DFT results

1. orthorhombic ordered GaP₀.₅As₀.₂₅Sb₀.₂₅ (P222₁), As-site Sn, substituted fraction x = 1/4: TM computed ε(lowest unoccupied) − ε(highest occupied) 0.000 eV
2. tetragonal Sc₅Ru₄Rh (P4/mmm), Sc-site Zr (site 2 of 3), substituted fraction x = 1/20: r²SCAN+SOC substitutional energy -0.6 eV
3. HfPt4In (P21/m): optPBE-vdW electronic density of states near the Fermi level (within about 0.4 eV) 0.366 states/eV per atom
4. monoclinic LaSbP₂ (Cm), (0 1 0) face, 15.9 Å thick layer: PBEsol VBM depth below vacuum 4.4 eV
5. trigonal In₃Al₃P₄As₂ (P3m1), P-site S (site 4 of 4), substituted fraction x = 1/12: r2SCAN cell parameter a 4.062 Å, c-axis length 20.08 Å, mean dopant–neighbour distance over the 4 closest atoms 2.557 Å, atomic volume change ΔΩ/Ω_0 0.251 %
6. cubic Hf₄B₃C (Pm3̄m): PBEsol computed bandgap 0.0 eV
7. monoclinic ordered Ta₀.₅Nb₀.₅Ge₂ (C2/m), (0 1 0) face, 10.1 Å thick layer: r2SCAN electronic density of states near the Fermi level (within about 0.2 eV) 0.461 states/eV per atom
8. triclinic Pt₂Pd₈Bi (P1̄), neutral Pd vacancy defect (site 3 of 4), 33-atom supercell, elemental reference states: r2SCAN E_f 0.8 eV
9. monoclinic La₂BiSn₃O₆Br₃ (Cm): PBEsol volume 19 Å³/atom
10. monoclinic ordered Hf₀.₅Zr₀.₅Ta₀.₂₅Nb₀.₇₅Sn (C2): PBEsol electronic density of states near the Fermi level (within about 0.4 eV) 0.582 states/eV per atom, highest Gamma-point phonon wavenumber of the calculated cell 253.2 cm^-1
11. hexagonal GdPdTl (P6̄2m), (101̄0) face, 6.7 Å thick layer: HSE06 workfunction 3.4 eV
12. monoclinic Fe₃Co₈NiPd (Cm): r2SCAN computed bandgap 0.0 eV
13. tetragonal Mg₂ZrRh (P4mm), neutral Mg vacancy defect (13-fold site), 32-atom supercell, elemental reference states: MS0 (remark: doubtful: it includes the strain energy of another functional's geometry) E_f 1.8 eV
14. tetragonal Y₅ScCu₄ (P4/mmm): HSE06 computed bandgap 0.0 eV
15. monoclinic K₆Na₆Pt₆SbTe₁₁ (Cm): HISS computed largest E_g near the Fermi energy 0.947 eV, computed ε(lowest unoccupied) − ε(highest occupied) 0.947 eV, largest single-site spin moment (m_max) 0.288 Bohr magnetons
16. damiaoite (PtIn₂), In-site Ga, 2.5% Ga-doped: HSE06 electronic density of states near the Fermi level (within about 0.4 eV) 0.339 states/eV per atom
17. orthorhombic ordered CdS₀.₆Se₀.₄ (Immm): PBEsol volume 21 Å³/atom
18. tetragonal LaCu₂GeSi (I4mm): r2SCAN cell parameter a 4.188 Å, c-axis length 10.00 Å
19. orthorhombic Mg₈Sb₃AsN₂ (Amm2): PBEsol heat of formation -0.5 eV atom⁻¹
20. MoIr2Co (I4/mmm), (100) surface, 7.6 Å film: vdW-DF-cx (remark: doubtful) workfunction 4.7 eV
21. Hf₃C₂Sn MAX phase: HISS electronic density of states near the Fermi level (within about 0.4 eV) 0.209 states/eV per atom
22. gurimite (Ba₃V₂O₈), Ba-site Rb (6-fold site), substituted fraction x = 1/6: vdW-DF-C09 (remark: doubtful: it includes the strain energy of another functional's geometry) substitutional energy 5.2 eV
23. monoclinic ordered CuCNTe₀.₂₅Se₀.₂₅S₀.₅ (Cm): rev-vdW-DF2 (remark: doubtful: it includes the strain energy of another functional's geometry) heat of formation 0.3 eV atom⁻¹
24. monoclinic HgTlInPbBr₄ (Cm): MS0 heat of formation -0.7 eV atom⁻¹
25. rhombohedral Zr₂ZnGa₃ (R3̄m), Zr-site Y, substituted fraction x = 1/8: PBEsol electronic density of states near the Fermi level (within about 0.4 eV) 0.482 states/eV per atom
26. monoclinic Ir₃Zn₇ (C2/m), (0 1 0) face, 7.7 Å thick layer: HSE06 (remark: doubtful: it includes the strain energy of another functional's geometry) surface energy σ 1.6 J/m2
27. GaPSe4 (P-42c), Cl substituting for Se, 1 in 32: HSE06+D3 computed largest E_g near the Fermi energy 1.166 eV, computed ε(lowest unoccupied) − ε(highest occupied) 1.166 eV, net spin magnetization integrated over the cell 1 Bohr magnetons, largest single-site spin moment (m_max) 0.210 Bohr magnetons
28. L12 Ni₃Fe, Ni-site In, 16.7% In-doped: r2SCAN electronic density of states near the Fermi level (within about 0.4 eV) 0.831 states/eV per atom, spin polarization near E_F -63.74 %, net spin magnetization integrated over the cell 9.288 Bohr magnetons, largest single-site spin moment (m_max) 3.094 Bohr magnetons
29. CaBiO3 (C2/c), neutral Bi vacancy (site 1 of 2), 40-atom cell, from the pure elements: HSE06 (remark: doubtful: it includes the strain energy of another functional's geometry) E_f 5.7 eV
30. hexagonal CoAl₆Ge₂ (P6̄2m), (101̄0) face, 11.5 Å thick layer: r²SCAN+rVV10 (remark: doubtful: it includes the strain energy of another functional's geometry) surface energy σ 0.9 J/m2
31. trigonal ordered Hg₀.₃₇₅Zn₀.₆₂₅S₀.₃₇₅Se₀.₆₂₅ (P3m1), neutral Se antisite on the Zn site (site 4 of 5), supercell of 48 atoms: HISS computed largest E_g near the Fermi energy 1.421 eV, computed ε(lowest unoccupied) − ε(highest occupied) 1.421 eV
32. orthorhombic Sc₃Mn₂IrSnGe₂ (Amm2): PET-OMat-S (machine-learned potential) heat of formation -0.6 eV atom⁻¹